Calculated properties

Calculations on BiTiS2 (R-3m) with DFT (r2SCAN) yield a states at Fermi level with spin-orbit coupling of 0.51 per eV per atom.
With DFT (r2SCAN), we obtain for BaIr3Si2 (P6/mmm) a states at Fermi level with spin-orbit coupling of 0.26 per eV per atom.